DFT results

formula & symmetry & functional & result \\
\hline
LaHfSbO$_{6}$ & P2/c, #13 & r²SCAN+rVV10 & crystallographic density D$_{x}$ 7.53 g cm⁻³; energy above the lowest-energy combination of other phases 1 meV per atom; atomisation energy per atom 6.47 eV per atom \\
Cu$_{5}$InTe$_{4}$ & Cm, #8 & r²SCAN+rVV10 & crystallographic density D$_{x}$ 6.70 g cm⁻³; energy above the lowest-energy combination of other phases 41 meV per atom; atomisation energy per atom 3.46 eV per atom; total DOS at the Fermi energy 0.10 per eV per atom \\
L10 FePd & - & r2SCAN & crystallographic density D$_{x}$ 9.84 g cm⁻³; energy above the lowest-energy combination of other phases 8 meV per atom; atomisation energy per atom 4.50 eV per atom; total DOS at the Fermi energy 0.61 per eV per atom \\
Sc$_{3}$RhB$_{2}$ & P6$_{3}$/mmc, #194 & r2SCAN & crystallographic density D$_{x}$ 4.65 g cm⁻³; energy above the lowest-energy combination of other phases 302 meV per atom; atomisation energy per atom 5.50 eV per atom; total DOS at the Fermi energy 0.70 per eV per atom \\